Compound & Case & Functional & Remark & Energy of the reversed state relative to the start, with the dopants left in place [meV per formula unit] & Spontaneous polarization (half the charge switched along c) [μC/cm²] \\
\hline
HfO2 (polar orthorhombic Pca2₁) doped with Mn on 3.12% of the cation sublattice and charge-balanced by vacancies on 1.56% of O sites & stress-free, one quasi-random Hf31MnO63 cell, uniform polarization reversal with the polar and spacer layers swapping roles & DFT-r2SCAN & not checked against measurements & 15.8 & 49.3 \\
Y/F co-substituted polar orthorhombic HfO2, Y at 6.25% of the cation sublattice and F at 3.12% of the anion sublattice & stress-free, one quasi-random Hf30Y2O62F2 cell, uniform polarization reversal with the polar and spacer layers swapping roles & r²SCAN+rVV10 & not checked against measurements & 35.8 & 51.1 \\